Calculated properties

| formula | space group | case | method | remark | result |
|---|---|---|---|---|---|
| LiLuC2O6 | R-3 | under uniaxial strain of +2.4% in the [0001] direction, other dimensions fixed | r²SCAN | - | mean nearest-neighbour distance 1.473 Å; min. Li–1NN distance 2.207 Å; maximum first-shell bond length around lithium 2.207 Å |
| V4Cr | R-3m | shear strain of +1.5% between the [11-20] and [0001] directions | r²SCAN | - | mean nearest-neighbour distance 2.504 Å; min. V–1NN distance 2.489 Å; maximum first-shell bond length around vanadium 2.949 Å |
| Ru2CuAl3 | Cmmm | on the lattice of Ru2AuAl3 | r²SCAN | - | mean nearest-neighbour distance 2.585 Å; mean bond length between the Cu site and its 14 nearest neighbours 2.801 Å |
| Ca2Mg2AsS2Cl | Imm2 | on the lattice of Ca2Mg2AsSe2Cl | r²SCAN | - | mean nearest-neighbour distance 2.719 Å; mean bond length between the S site and its 6 nearest neighbours 2.876 Å |
| Sn3STe2 | C2/m | lattice fixed to that of Ge3STe2 | r²SCAN | - | mean nearest-neighbour distance 2.927 Å; mean radius of the first coordination shell around the tin site 2.980 Å |
| Rb2ZnF6 | Fm-3m | lattice fixed to that of Rb2HgF6 | r²SCAN | - | mean nearest-neighbour distance 2.143 Å; mean bond length between the Zn site and its 6 nearest neighbours 1.880 Å |
| In2SnS | I-42d | +2.25% uniaxial strain along [110], other dimensions held | r²SCAN | - | mean nearest-neighbour distance 2.708 Å; min. S–1NN distance 2.679 Å; maximum first-shell bond length around sulfur 2.694 Å |
| CsZn4P3 | P4/mmm | under uniaxial strain of +2.4% in the [001] direction, other dimensions fixed | r²SCAN | - | mean nearest-neighbour distance 2.593 Å; min. Zn–1NN distance 2.397 Å; maximum first-shell bond length around zinc 2.578 Å |
| Ba2LaNbO6 | R-3 | ε_biax = +1.6% in the (0001) plane, all other strains zero | r²SCAN | - | mean nearest-neighbour distance 2.209 Å; min. Nb–1NN distance 2.019 Å; maximum first-shell bond length around niobium 2.019 Å |
| CuAgZn2 | Fm-3m | on the lattice of PdAgZn2 | r²SCAN | - | mean nearest-neighbour distance 2.671 Å; mean bond length between the Cu site and its 8 nearest neighbours 2.671 Å |
| Y3O | P6322 | on the lattice of Sc3O | r²SCAN | - | mean nearest-neighbour distance 2.266 Å; mean bond length between the Y site and its 2 nearest neighbours 2.266 Å |
| Sc2HfNbGe2 | P-4m2 | on the lattice of Sc2TiNbGe2 | r²SCAN | - | mean nearest-neighbour distance 2.769 Å; mean bond length between the Hf site and its 8 nearest neighbours 2.784 Å |
| Zn2Si | Fm-3m | ε_biax = +2% in the (001) plane, all other strains zero | r²SCAN | - | mean nearest-neighbour distance 2.562 Å; min. Zn–1NN distance 2.562 Å; maximum first-shell bond length around zinc 2.562 Å |
| MnSe | Pmc21 | lattice fixed to that of MnS | PBEsol | doubtful: a control may not isolate what it is meant to, or may not be quite as described | mean nearest-neighbour distance 2.361 Å |
| CoB2 | P63/mmc | on the lattice of RuB2 | r²SCAN | - | mean nearest-neighbour distance 1.953 Å; mean bond length between the Co site and its 8 nearest neighbours 2.206 Å |
| SrAl4O7 | C2/c | under uniaxial strain of +2% in the [010] direction, other dimensions fixed | r²SCAN | - | mean nearest-neighbour distance 1.820 Å; min. Al–1NN distance 1.735 Å; maximum first-shell bond length around aluminum 1.814 Å |
| Cu3In2 | P-3m1 | lattice fixed to that of Ag3In2 | r²SCAN | - | mean nearest-neighbour distance 2.686 Å; mean radius of the first coordination shell around the copper site 2.877 Å |
| CaMg5Sb4 | P-3m1 | lattice fixed to that of CaMg5As4 | r²SCAN | - | mean nearest-neighbour distance 2.727 Å; mean bond length between the Sb site and its 7 nearest neighbours 2.804 Å |
| In2Ga3As3Bi2 | R3m | lattice fixed to that of In2Ga3As3Sb2 | r²SCAN | - | mean nearest-neighbour distance 2.547 Å; mean bond length between the Bi site and its 4 nearest neighbours 2.732 Å |
| α-AgGaO2 | R-3m | ε_biax = -3% in the (0001) plane, all other strains zero | r²SCAN | - | mean nearest-neighbour distance 1.993 Å; min. Ga–1NN distance 1.964 Å; maximum first-shell bond length around gallium 1.964 Å |
| Zr7Au | P4/mmm | lattice fixed to that of Nb7Au | r²SCAN | - | mean nearest-neighbour distance 2.839 Å; mean radius of the first coordination shell around the zirconium site 2.991 Å |
| Al2AsSb | P-4m2 | on the lattice of Ga2AsSb | PBEsol | - | mean nearest-neighbour distance 2.520 Å; mean bond length between the Al site and its 4 nearest neighbours 2.553 Å |
| Lu6As2PSb3 | C2/m | on the lattice of La6As2PSb3 | PBEsol | - | mean nearest-neighbour distance 3.067 Å; mean bond length between the Lu site and its 6 nearest neighbours 3.130 Å |
| TiBiS2 | P-6m2 | shear strain of +3.6% between the [11-20] and [0001] directions | r²SCAN | - | mean nearest-neighbour distance 2.553 Å; min. Bi–1NN distance 2.827 Å; maximum first-shell bond length around bismuth 2.827 Å |